Calculated properties

La2CuAu4Al3 (P-4m2) / r²SCAN / formation energy: -0.72 eV/atom